When an O atom (bonded to 2 Ga and 2 Zn; 3.75 Å from the defect) at interstitial H (charge -1; as a hydroxyl; nearest metals Zn at 2.4 Å, Zn at 2.5 Å, Ga at 2.6 Å, Zn at 2.7 Å and Ga at 3.2 Å) in amorphous Ga-Zn mixed oxide with a molar Ga-to-Zn ratio of 1:2 is calculated with HSE06 on r²SCAN geometries (remark: such values missed their lab check; a learned potential made the glass; the structure isn't a minimum in HSE06; metals trap two of the electrons, and in HSE06 such forms are almost never as stable as charge +1; includes a lasting rearrangement of the glass), the ¹⁷O quadrupolar coupling constant C_Q is -3.22 MHz.

When the reaction Rh(hfac)(CO)* → Rh(hfac)* + CO* on Rh(100) (hfac: hexafluoroacetylacetonate) is calculated with optB88-vdW//rev-vdW-DF2 (remark: this method puts whole depositions too far uphill; a bond is so stretched that an adsorbate may be little more than its pieces), the ΔE_rxn (species adsorbed separately) is 0.27 eV.

When the band of the umbrella of CH3 bonded to Si (one mode per cell) at the reacting site after the step Ga(CH3)3(g) → Ga(CH3)2* + CH3* (at two bonded surface atoms (bare Si and bare Si)) on otherwise H-terminated Si(110) (supercell cross-section 1.3 nm²) is calculated with r²SCAN+rVV10 (remark: not checked against measurements; the product may have lower forms), the absolute IR intensity A per cell (E-field perpendicular to the surface) is 4.9 km/mol.

When the reaction Ta-O-H* + LaCp3 → Ta-O-La(C5H5)2* + CpH (next cycle's ligand exchange; following O-H* + TaCl5 → O-TaCl4* + HCl and then O-TaCl4* + H2O → O-TaCl3(OH)* + HCl and then O-TaCl3(OH)* + H2O → O-TaCl2(OH)2* + HCl and then O-TaCl2(OH)2* + H2O → O-TaCl(OH)3* + HCl and then O-TaCl(OH)3* + H2O → O-Ta(OH)4* + HCl; the grafted Ta is bonded to one O and one OH of the surface) on SiO2(101) (α-cristobalite, 4.9 single silanols/nm²) (slab area 1.63 nm² per cell) is calculated with rev-vdW-DF2//r²SCAN+rVV10 (remark: r2SCAN+rVV10 missed its lab check on barriers), the activation energy from the adsorbed state is 0.26 eV, the TS energy relative to isolated reactants is -1.18 eV, the ΔE‡_rev (adsorbed products → TS) is 0.37 eV and the effective activation barrier E_eff (maximum height of any state above any preceding state, desorption included) is 0.70 eV.

When an ordered monolayer of the carboxylic acid C12H25NO2 (R-COOH → RCOO* + ½ H2, R = 11-aminoundecyl) on unmodified TiN (100) surface (molecules packed at 3.74 per nm², 1 to a cell) is calculated with rev-vdW-DF2, the number of gauche torsions along the tails, Ng is 0 per cell, the avg. no. of bonds to substrate is 2 per molecule and the average O–Ti bond length (molecule–surface) is 2.08 Å.

When [Rh(NH3)4(H2O)2]³⁺(aq) (singlet state, octahedral geometry) is calculated with ωB97M-V/SMD//B3LYP-D4 with 12 explicit outer waters, the sum of IAO charges on the outer-shell water molecules is 0.55 e.

When the band of the antisymmetric C-H stretch of CH2 bonded to two C (mixed with the antisymmetric C-H stretch of CH2 bonded to C and Si; one mode per cell) at the reacting site after the step O-H* + Si(nPr)Cl3 → O-Si(nPr)Cl2* + HCl on hydroxylated (-111)-oriented monoclinic HfO2 surface with 2.3 × 10¹⁴ terminal and 2.3 × 10¹⁴ bridging OH per cm² (supercell cross-section 1.3 nm²) is calculated with GGA-PBEsol (remark: not checked against measurements; the product may have lower forms), the absolute IR intensity A per cell (E-field perpendicular to the surface) is 0.1 km/mol.

When acetylacetone (enol) adsorbed on GaN(0001), with three Cl for every four top Ga atoms (coverage 0.95 per nm², intact) is calculated with RPBE-D3//r²SCAN+rVV10 (remark: not checked against measurements; the slab has an unscreened polarization field), the Ead (negative values indicate attraction to the surface) is -0.44 eV.

When a Ga atom (with a share of the trapped electrons; neighbours O at 1.84, 1.91 and 2.04 Å; nearest metal Zn at 2.41 Å; 4.08 Å from the defect) at interstitial H (charge -1; as a hydroxyl; nearest metals Zn at 2.2 Å, Ga at 2.5 Å, Zn at 2.5 Å, Zn at 2.7 Å and Ga at 3.0 Å) in amorphous Ga-Zn oxide (Ga:Zn = 1:1) is calculated with LAK ΔSCF on r²SCAN geometries (remark: not checked against measurements; a learned potential made the glass; metals trap two of the electrons; without the cell's charged background, about 0.2 eV higher per unit of positive charge), the Ga 2p binding energy relative to the average for gallium in the defect-free film is -1.10 eV.

We ran HSE on carbon on the silicon site near the interface of SiO2 with the polar faces of 4H-SiC (model 3) (4H-SiC(000-1)/SiO2, C face, interface 2, 1.6 Å inside the SiC, site coordination 4 C) (remark: one site in one model; one charge is only metastable; includes a wider rearrangement of the stack; this method missed its lab check; includes rebonding) and found that its total mass-weighted displacement, 0/-2 is 9.9 amu^½ Å.

We ran r²SCAN+rVV10 on Y-doped wurtzite Al0.67Sc0.33N with Y on 16.7% of cation sites ((0001) layer under equibiaxial strain of +3%, one Al24Sc16Y8N48 special quasi-random cell, domain-wall-free polarity inversion through the h-BN-like layered structure) and found that its switched charge density along c divided by two (Ps) is 64.0 μC/cm2, its mean displacement of the anion sublattice relative to the cation sublattice is 0.633 Å and its average dynamical charge per anion along the switching path is -3.21 e.

We ran binary-encounter-Bethe (BEB) theory on G0W0 levels//ωB97X-D3(BJ) on gaseous GeH3(OtBu) (name: (tert-butoxy)germane) (remark: not checked against measurements) and found that its Maxwellian electron-impact ionization rate coefficient at Te = 2 eV is 2.9e-16 m³/s, its Maxwellian electron-impact ionization rate coefficient at Te = 3 eV is 2.8e-15 m³/s, its Maxwellian electron-impact ionization rate coefficient at Te = 5 eV is 2.1e-14 m³/s and its Maxwellian electron-impact ionization rate coefficient at Te = 10 eV is 1.2e-13 m³/s.

We ran r²SCAN ΔSCF on r²SCAN+rVV10 geometries on a Zr atom (in C7H10NZr; bonded to N and 6 C, and to 2 O of the surface) of the adsorbed product of the step O-Zr(C5H5)(NMe2)2* → O-Zr(C5H5)(NMeCH2)* + HNMe2 (earlier: ZrCp(NMe2)3 binds at O-H and loses NMe2 as HNMe2) on hydroxylated monoclinic ZrO2(-111), with 4.5 bridging OH per nm² (coverage 0.75 per nm²) (remark: not checked against measurements; the product may have lower forms; less sure for a transition metal in a compound) and found that its Zr 3d5/2 chemical shift relative to Zr bonded to 3 N and 5 C in gaseous cyclopentadienyltris(dimethylamido)zirconium is -0.55 eV, its initial-state part of the Zr 3d5/2 shift (relative to Zr bonded to 3 N and 5 C in gaseous ZrCp(NMe2)3) is 0.27 eV and its final-state (screening) part of the Zr 3d5/2 shift (relative to Zr bonded to 3 N and 5 C in gaseous ZrCp(NMe2)3) is -0.82 eV.

We ran r²SCAN on an O atom (bonded to 2 In and 2 Ga at 2.00 to 2.28 Å) in amorphous In-Ga-Zn oxide (In:Ga:Zn = 3:2:1) (defect-free, quenched sample 8) (remark: such values missed their lab check; a learned potential made the glass) and found that its ¹⁷O quadrupolar coupling constant C_Q is -2.58 MHz and its ηQ is 0.36.

When the step 1,3-cyclohexadiene* → cyclo[CH2CHCHCHCHCH]* + H* on Ru(0001) bearing a precoverage of 11.8 F atoms per nm² (1.02 nm² cell, chd: 1,3-cyclohexadiene) is calculated with harmonic transition-state theory on rev-vdW-DF2 (remark: this method missed its lab check on clean surfaces' barriers; the barrier may be too low, as DFT didn't follow the whole path; any barrier to entering the layer is left out; may be too fast, as any rise to the separated fragments isn't counted), the log10 of the probability of reaction per impinging gas molecule at 300 °C, provided the layer does not block it is -0.1.

We ran PBEsol on r²SCAN geometries on a Mn substitutional on Ir (Mn_Ir) in IrSi (Pnma, No. 62) (remark: not checked against measurements) and found that its Mn impurity formation energy, referenced to bulk Mn and bulk Ir is 0.68 eV.

When gaseous H2NO (name: aminoxyl radical) is calculated with binary-encounter-Bethe (BEB) theory on G0W0 levels//ωB97X-D3(BJ) (remark: this method missed its lab check), the total electron ionization (EI) cross-section maximum is 4.38 Å².

When a single Bi adatom on Mo(211) is calculated with transition-state theory on r²SCAN+rVV10 (remark: this method missed its lab check on barriers; the slab's magnetism may be an artefact; the prefactor is assumed, and may be tenfold off), the rate constant kex(25 °C) per path for exchange with a surface atom is 3.3e-18 s⁻¹, the rate constant kex(100 °C) per path for exchange with a surface atom is 2.9e-12 s⁻¹, the rate constant kex(250 °C) per path for exchange with a surface atom is 1.7e-05 s⁻¹ and the rate constant kex(400 °C) per path for exchange with a surface atom is 0.098 s⁻¹.

We ran B3LYP-D4/C-PCM on the third transition state in the aqueous cleavage of the Si-O bond of Si(OH)3-OAs(OH)2 (a cluster model of arsenic-doped oxide) by HF2⁻ with NH4⁺ (3 further explicit waters, etchant at 1 mol/L, its parts already together, associative path; at this point: Si-O breaks) and found that its Si–O_LG distance (LG: leaving group) is 2.217 Å and its magnitude of the imaginary frequency ν‡ is 108 cm^-1.

We ran harmonic transition-state theory on r²SCAN+rVV10//rev-vdW-DF2 on Zn(C2H5)(acac)(ads) → Zn(C2H5)(ads) + acac(ads) on Pt(111) (acac: acetylacetonate) (remark: the same calculation in rev-vdW-DF2 missed its lab check on barriers) and found that its base-10 logarithm of the per-site reverse rate constant in s⁻¹ at 300 °C and unit coverages is 11.9 and its log10 γ at 300 °C, γ = reaction probability per gas-surface collision is 0.0.

We ran LDA on r²SCAN+rVV10 geometries on the Mo(110)/w-Al0.67Sc0.33N(0001)/Mo(110) capacitor in short circuit (8 cation planes thick, ordered alloy with zigzag chains of the rarer cation, bcc Mo strained to fit the film, abrupt single-domain model, with Sc in place of all the outermost cations at its top interface) (remark: not checked against measurements; carriers spilled into the film in r2SCAN+rVV10, so barriers and fields reflect a pinned band edge, not the interface) and found that its change in mean electron barrier of both interfaces on polarization reversal (Pup − P_down) is 0.88 eV.

We ran r²SCAN on r²SCAN+rVV10 geometries on Br-doped 2H-MoTe2 (P63/mmc) with 2.08% of Te sites substituted (5.4×10²⁰ cm⁻³) (layered bulk, q = 0 dopants in a periodic supercell, cell fixed at the host r2SCAN+rVV10 lattice, dopant site m, spin-orbit coupling not included) (remark: not checked against measurements; another form is close in energy, and other methods may prefer it) and found that its dopant-induced VB edge shift (host-core reference) is -0.018 eV, its spectral weight retained by the valence band edge is 98 %, its Br contribution to the valence band maximum is 0.2 %, its minority-spin VBM minus majority-spin VBM is 0.028 eV, its EC(doped) − EC(undoped) with the host cores aligned is -0.018 eV and its spectral weight retained by the conduction band edge is 95 %.

When a Si vacancy with added 3 H near the interface of pseudomorphic Si0.75Ge0.25 on Si(001) (3.4 Å into the Si0.75Ge0.25 from interface 1) is calculated with HISS (remark: one site in one model; the same calculation in HSE06 missed its lab check), the thermodynamic charge transition level ε(+1/0) referenced to the Si0.75Ge0.25 valence band maximum is 0.11 eV and the thermodynamic charge transition level ε(0/-1) referenced to the Si0.75Ge0.25 valence band maximum is 0.95 eV.

When the band of the skeletal bend at SiH2 bonded to N and O (mixed with the skeletal bend at C bonded to three C and N; rock of CH3 bonded to C; one mode per cell) at the reacting site before the step O-SiH2(NHtBu)* + H2O → O-SiH2(OH)* + tBuNH2 (earlier: SiH2(NHtBu)2 binds at O-H and loses NHtBu as tBuNH2) on amorphous InGaZnO4 surface model (OH coverage = 6.9 nm⁻²) (supercell cross-section 1.2 nm²) is calculated with r²SCAN+rVV10 (remark: such values missed their lab check in r2SCAN+rVV10; one small patch, and a learned potential made the glass), the harm. freq. is 506 cm^-1 and the harmonic vibrational frequency upon H-to-D isotopic substitution is 445 cm^-1.

When an In atom (bonded to 6 O; 3.84 Å from the defect) at an O vacancy holding one H (charge +1; as H on metal; the missing O was bonded to 3 In and 1 Zn; nearest metals In at 2.2 Å, In at 2.3 Å, Zn at 2.7 Å, In at 2.7 Å and Zn at 3.6 Å) in amorphous InGaZnO_x (In/Ga/Zn molar ratio 10/1/1) is calculated with r²SCAN (remark: not checked against measurements; a learned potential made the glass; without the cell's charged background, about 0.2 eV higher per unit of positive charge; with the core hole its sign may differ), the In 1s BE shift (initial state only) vs. mean In BE of the defect-free film is 0.30 eV and the ΔEB(In 1s, initial state) with respect to the same site in the defect-free cell is 0.11 eV.

When a single nickel atom supported on bare α-Al2O3(0001) is calculated with GGA-PBEsol (remark: the same calculation in r2SCAN+rVV10 missed its lab check on barriers; functionals disagree on its spin), the minimum activation energy for surface diffusion by hopping is 0.389 eV.

When V_O–N complex near the a-HfO2/a-SiO2 interface (z = 1.2 Å into amorphous HfO2, with z = 0 at interface 1) is calculated with HSE (remark: one site in one model; includes a wider rearrangement of the stack; not checked against measurements), the binding energy of N relative to a free N atom (positive if bound), charge state +1 before and after binding is 4.26 eV.

We ran GGA-PBEsol on fluorine solute at the Σ11[1-10](113) symmetrical tilt grain boundary in face-centered cubic aluminum (Γ = 1/0.93 atoms/nm²) (remark: the same calculation in r2SCAN missed its lab check) and found that its segregation energy from its most stable form, off the lattice sites beside an empty Al site, in bulk Al (negative if bound) (most stable site) is -0.43 eV.

When a Zr atom (bonded to 6 O at 2.05 to 2.26 Å and 1 Si at 2.83 Å; 4.0 Å from the defect's centre; 1.4 Å into the orthorhombic Hf0.5Zr0.5O2 from the interface) at an O vacancy with added H (charge -1; 0.3 Å into the amorphous SiO2 from the interface) in a stack of orthorhombic Hf0.5Zr0.5O2(100)/amorphous SiO2 stack is calculated with r²SCAN ΔSCF on HSE06 geometries (remark: atoms' shifts narrowly missed their lab check; one small model of the interface; the alloy is an ordered stand-in; atoms move off their sites), the Zr 3d XPS shift relative to the mean line of pristine orthorhombic Hf0.5Zr0.5O2 is -0.42 eV.

We ran HSE06 (partly with r²SCAN force constants) + T-matrix and Boltzmann transport on interstitial C in wurtzite ZnO (P63mc) (charge +1, 1 unpaired electron, no free-carrier scattering, 1e20 defects/cm³, averaged over directions) (remark: the same calculation in r2SCAN missed its lab check on dopants that give free carriers; the defect's scattering is probably a little low; leaves out scattering by the defect's spin or reorientation; from a small supercell, whose images affect the defect strongly; rough, as an atom is too loosely held to be harmonic) and found that its kL (T = 200 K) is 52.0 W/m·K, its kL (T = 400 K) is 26.3 W/m·K and its kL (T = 600 K) is 17.3 W/m·K.

We ran LAK on r²SCAN geometries on an In atom (with a share of the trapped electrons; neighbours O at 2.15, 2.24, 2.24 and 2.34 Å; nearest metal In at 3.10 Å; 3.28 Å from the defect) at interstitial H (charge -1; as a hydroxyl; nearest metals In at 2.5 Å, In at 2.6 Å, In at 2.6 Å, In at 2.7 Å and In at 3.0 Å) in In2O3 in the amorphous phase (remark: such values missed their lab check, which had only other elements; a learned potential made the glass; it may ionize in a larger cell; metals trap two of the electrons, and in HSE06 such forms are almost never as stable as charge +1; includes a lasting rearrangement of the glass) and found that its ¹¹⁵In NQCC (C_Q) is -230 MHz and its ηQ is 0.32.

When an O atom (neighbours Zn at 2.08 Å (which has 5 O), In at 2.11 Å (6 O), In at 2.11 Å (5 O), In at 2.50 Å (6 O)) in amorphous In-Zn oxide (In:Zn = 2:1) (defect-free, quenched sample 5, 1 eV broadening, energy scale calibrated to ZnO's measured peak) is calculated with r²SCAN with half a core hole (remark: not checked against measurements; a learned potential made the glass), the absolute height of the 1st of 3 peaks in the oxygen K-edge absorption spectrum is 1.27 Mb, the O K-edge XAS peak cross-section (peak 2 of 3) is 1.07 Mb and the O K-edge absorption cross section at the 3rd of 3 peaks is 0.75 Mb.